Crystal & Symmetry & System & Functional & Remark & Result \\
\hline
cubic AuCu$_4$U & F$\bar{4}$3m & - & mTASK & not the ground state & mean density of states in a window of roughly ±0.4 eV centred on E$_F$ 0.914 states/eV per atom; spin polarization around the Fermi energy 54.44 %; maximum site-projected spin moment 2.262 Bohr magnetons \\
CuAl2-type FeGe$_2$ & - & Al on the Fe site, 1/8 substitution & HISS & - & mean density of states in a window of roughly ±0.4 eV centred on E$_F$ 0.271 states/eV per atom; spin polarization around the Fermi energy 16.61 %; net spin magnetisation per cell 15.16 Bohr magnetons; maximum site-projected spin moment 3.109 Bohr magnetons \\
SrY2Al9 & R-3m & Ba substituting for Sr, 1 in 4 & r²SCAN+SOC & - & mean density of states in a window of roughly ±0.4 eV centred on E$_F$ 0.419 states/eV per atom \\
orthorhombic CoCuNiTi & Pmmm & Au on the Ni site, 1/8 substitution & GGA-PBEsol & - & mean density of states in a window of roughly ±0.4 eV centred on E$_F$ 0.628 states/eV per atom \\
cubic K$_2$LaO$_6$Ru & Fm$\bar{3}$m & neutral K vacancy defect, 30-atom supercell & r²SCAN & - & mean density of states in a window of roughly ±0.4 eV centred on E$_F$ 0.449 states/eV per atom \\
monoclinic C$_7$Hf$_4$Nb$_3$ & C2/m & - & WC & - & mean density of states in a window of roughly ±0.4 eV centred on E$_F$ 0.282 states/eV per atom \\
trigonal Al$_3$CoRu$_2$ & P$\bar{3}$m1 & - & GGA-PBEsol & - & mean density of states in a window of roughly ±0.4 eV centred on E$_F$ 0.732 states/eV per atom \\
FeZnSn2O6 & R3 & - & vdW-DF-cx+U & - & mean density of states in a window of roughly ±0.4 eV centred on E$_F$ 0.284 states/eV per atom; spin polarization around the Fermi energy -94.43 %; maximum site-projected spin moment 3.844 Bohr magnetons \\
NaPd3Ge2 & Imma & Au substituting for Pd (site 2 of 2), 1 in 18 & r²SCAN+SOC & - & mean density of states in a window of roughly ±0.4 eV centred on E$_F$ 0.233 states/eV per atom \\
LiLaGe2 & Pnma & neutral Li vacancy, 32-atom cell & HSE12s & - & mean density of states in a window of roughly ±0.4 eV centred on E$_F$ 0.221 states/eV per atom \\
hexagonal BiMg$_{14}$Nb & P$\bar{6}$m2 & neutral Mg vacancy defect (next to 1 Bi, 10 Mg and 1 Nb), 48-atom supercell & r²SCAN+SOC & - & mean density of states in a window of roughly ±0.4 eV centred on E$_F$ 0.458 states/eV per atom \\
B2 AlRu & Pm$\bar{3}$m & Be on the Al site, x_Be = 3.7% & rev-vdW-DF2 & - & mean density of states in a window of roughly ±0.4 eV centred on E$_F$ 0.784 states/eV per atom \\
hexagonal BaGe$_4$Pd$_6$ & P$\bar{6}$m2 & neutral Ge vacancy defect (10-fold site), 33-atom supercell & r²SCAN & - & mean density of states in a window of roughly ±0.4 eV centred on E$_F$ 0.401 states/eV per atom \\
B2 AlPd & - & Hg on the Al site, 1/16 substitution & LDA & - & mean density of states in a window of roughly ±0.4 eV centred on E$_F$ 0.328 states/eV per atom \\
Pt5CdP & P4/mmm & neutral Cd-on-P antisite, 28-atom cell & mTASK & - & mean density of states in a window of roughly ±0.4 eV centred on E$_F$ 0.529 states/eV per atom \\
cubic Ba$_6$NNa$_{16}$ & Im$\bar{3}$m & - & vdW-DF-cx & - & mean density of states in a window of roughly ±0.4 eV centred on E$_F$ 0.760 states/eV per atom \\
monoclinic CoIr$_2$Zr & C2/m & - & LDA & - & mean density of states in a window of roughly ±0.4 eV centred on E$_F$ 1.037 states/eV per atom \\
Sr3Zn3Al & P-1 & - & GGA-PBEsol & - & mean density of states in a window of roughly ±0.4 eV centred on E$_F$ 0.722 states/eV per atom \\
cubic Ga$_7$Hf & Fm$\bar{3}$m & - & r²SCAN & - & mean density of states in a window of roughly ±0.4 eV centred on E$_F$ 0.442 states/eV per atom \\
tetragonal CaMg$_{14}$Zr & P4/mmm & - & GGA-PBEsol & - & mean density of states in a window of roughly ±0.4 eV centred on E$_F$ 0.583 states/eV per atom \\
La5Sn3O & P63/mcm & - & LDA & - & mean density of states in a window of roughly ±0.4 eV centred on E$_F$ 0.709 states/eV per atom \\
tetragonal GeNb$_2$ & I4/mcm & - & TM & - & mean density of states in a window of roughly ±0.4 eV centred on E$_F$ 0.717 states/eV per atom \\
cubic FeV$_2$W & Fm$\bar{3}$m & Nb on the vanadium site, 1/16 substitution & r²SCAN & - & mean density of states in a window of roughly ±0.4 eV centred on E$_F$ 0.649 states/eV per atom \\
Ni9ZnSi2 & P4/mmm & neutral Zn vacancy, 48-atom cell & optPBE-vdW & - & mean density of states in a window of roughly ±0.4 eV centred on E$_F$ 0.980 states/eV per atom; spin polarization around the Fermi energy -20.14 %; net spin magnetisation per cell 7.216 Bohr magnetons; maximum site-projected spin moment 0.386 Bohr magnetons \\
tetragonal Te$_4$Zr$_5$ & I4/m & Ti on the Zr site (7-fold site), 1/15 substitution & r²SCAN & - & mean density of states in a window of roughly ±0.4 eV centred on E$_F$ 0.648 states/eV per atom \\
Ba6RhSb2 & P31m & neutral C interstitial, 27-atom cell & SOGGA & - & mean density of states in a window of roughly ±0.4 eV centred on E$_F$ 0.733 states/eV per atom \\
gamma′-AlPt$_3$ & - & Mn on the Pt site, 1/24 substitution & r²SCAN & - & mean density of states in a window of roughly ±0.4 eV centred on E$_F$ 0.515 states/eV per atom; spin polarization around the Fermi energy 9.94 %; net spin magnetisation per cell 4.46 Bohr magnetons; maximum site-projected spin moment 3.999 Bohr magnetons \\
orthorhombic Pd$_5$SiZn$_2$ & Pbam & - & HSE12s & - & mean density of states in a window of roughly ±0.4 eV centred on E$_F$ 0.217 states/eV per atom \\
FeRh4AuGa2 & P4/mmm & - & HSE06 & - & mean density of states in a window of roughly ±0.4 eV centred on E$_F$ 0.375 states/eV per atom; spin polarization around the Fermi energy -27.11 %; maximum site-projected spin moment 3.642 Bohr magnetons \\
CaNi5Al7 & C2 & Si substituting for Al (next to 6 Al and 4 Ni), 1 in 14 & optPBE-vdW & - & mean density of states in a window of roughly ±0.4 eV centred on E$_F$ 0.460 states/eV per atom \\
tetragonal Pd$_2$ScTi & P4/mmm & neutral Sc vacancy defect, 32-atom supercell & vdW-DF3-opt2 & - & mean density of states in a window of roughly ±0.4 eV centred on E$_F$ 1.081 states/eV per atom \\
cubic Al$_2$Pd & Fm$\bar{3}$m & W on the Pd site, 1/16 substitution & HSE06 & doubtful & mean density of states in a window of roughly ±0.4 eV centred on E$_F$ 0.311 states/eV per atom \\